Calculated properties

Q: What does DFT (r2SCAN) give for YAgAl (Pnma)?
A: The quadrupole coupling size (Al) is 7.17 MHz and the highest NQR line (Al) is 2.15 MHz.